We ran LDA on Co5Ni2In11 (P1) (remark: the magnetic order is undecided) and found that its net magnetic moment μ is 0.0 Bohr magnetons per atom.

We ran PBEsol on NiPd4Se (Cmmm) (remark: the magnetic order is undecided) and found that its net magnetic moment μ is 0.0 Bohr magnetons per atom.

We ran r²SCAN+rVV10 on TaTcOsGe (F-43m) and found that its net magnetic moment μ is 0.0 Bohr magnetons per atom.

When LiPt2H7 (I4/mmm) is calculated with r²SCAN, the net magnetic moment μ is 0.0 Bohr magnetons per atom.

We ran r²SCAN on Au2RuO6 (P42/nnm) and found that its net magnetic moment μ is 0.0 Bohr magnetons per atom.

When LuNbO3 (P2_1) is calculated with r²SCAN, the net magnetic moment μ is 0.0 Bohr magnetons per atom.

When HfMnNiZn2Ge4 (Cm) is calculated with r²SCAN (remark: the magnetic order is undecided), the net magnetic moment μ is 0.4 Bohr magnetons per atom.

When Y2TaPdS6 (Pnnm) is calculated with r²SCAN+rVV10, the net magnetic moment μ is 0.0 Bohr magnetons per atom.